MnCu2Ga [Fm-3m], started as I4/mmm by r2SCAN-L → energy of formation -0.08 eV/atom
CdBi2O6 [P-31m] by LDA (remark: doubtful: it includes the strain energy of another functional's geometry) → energy of formation -1.13 eV/atom
monoclinic Li₂PbGeS₃Se [Cm] by PET-OMat-S (machine-learned potential) → energy of formation -0.80 eV/atom
EuCu2Ga2 [P4/nmm] by PBEsol → energy of formation -0.39 eV/atom